DFT results

At the RPBE level, tetragonal moly disilicide (space group I4/mmm) (C11b structure, [100] tension at a constant hydrostatic pressure of 8 GPa, other stress components relaxed, stress and strain relative to the hydrostatic state) (remark: past the first instability in r2SCAN) shows a σ_true (tension, ε = 15%) of 38.0 GPa, a σ_true (tension, ε = 16.2%) of 37.3 GPa and a σ_true (tension, ε = 17.5%) of 34.8 GPa.

At the r²SCAN level, one additional F atom incorporated in an amorphous TiSi matrix (in one cell, at the highest saddle of the easiest endless path, with nearby atoms Si 1.93, Ti 2.13, Ti 2.37, Ti 2.54 Å away, without zero-point energy) (remark: not checked against measurements; for H in metallic glasses such barriers are mostly above the measured ones; a learned potential made the glass) shows an Ea for permeation from F2(g) per atom of -1.30 eV.

According to LAK on r²SCAN geometries, an O atom (bonded to 1 Ga and 2 Zn; to 1 In, 1 Ga and 2 Zn without the defect; 3.27 Å from the defect) at an O vacancy (charge +2; the missing O was bonded to 1 In, 1 Ga and 2 Zn; nearest metals Zn at 2.4 Å, In at 2.4 Å, Zn at 2.6 Å, Ga at 2.8 Å and Ga at 3.6 Å) in amorphous In-Ga-Zn-O (In:Ga:Zn = 1:1:2) (remark: such values missed their lab check; a learned potential made the glass; includes a lasting rearrangement of the glass; the sign means little, as η is near 1) has a ¹⁷O QCC (C_Q) of 4.21 MHz.

According to harmonic transition-state theory on r²SCAN+rVV10//rev-vdW-DF2, the reaction iPr-dad* → 2 CH3CH(CH3)NCH* on Al/Ni-terminated NiAl(110) (iPr-dad: 1,4-diisopropyl-1,4-diazabutadiene) (remark: the same calculation in rev-vdW-DF2 missed its lab check on barriers) has a lg(k_fwd/s⁻¹) at 200 °C of 5.6, a lg(k_fwd/s⁻¹) at 300 °C of 6.9, a lg(k_fwd/s⁻¹) at 400 °C of 7.8, a common logarithm of the rate constant of the back reaction in s⁻¹ per site, at 300 °C and unit coverages of 4.4 and a log10 of the reaction probability per gas-surface collision at 300 °C of 0.0.